Computed values

monoclinic Hf2ZrS6 (space group C2/m, monoclinic) / r2SCAN (remark: without LO-TO splitting) / highest phonon wavenumber at q = 0 (without LO–TO splitting): 341 cm^-1
triclinic ordered GaSn0.5Si0.5S3 (space group P1, triclinic) / r2SCAN+rVV10 (remark: without LO-TO splitting) / highest phonon wavenumber at q = 0 (without LO–TO splitting): 576 cm^-1